gas-phase dissociation Ni(MeCp)(allyl)⁻ → Ni(allyl)⁻ + MeCp by ωB97M-V//ωB97X-D3(BJ) (remark: not checked against measurements) → D(0 K) 3.57 eV
the gas-phase dissociation HfF4(PH3)⁺ (in loosely held pieces) → HfF3(PH3) + F⁺ by ωB97M-V//ωB97X-D3(BJ) (remark: not checked against measurements) → D(0 K) 14.64 eV
gas-phase dissociation GeCl3(OEt)⁻ → GeCl2(OEt) + Cl⁻ by ωB97M-V//ωB97X-D3(BJ) (remark: not checked against measurements) → D(0 K) 1.91 eV
gas-phase dissociation ZnEt2(thf)⁻ (in loosely held pieces) → ZnEt(thf) + C2H5⁻, thf: tetrahydrofuran by ωB97M-V//ωB97X-D3(BJ) (remark: not checked against measurements; the ion is at best metastable; a dipole-bound anion wouldn't show in this basis) → D(0 K) 2.63 eV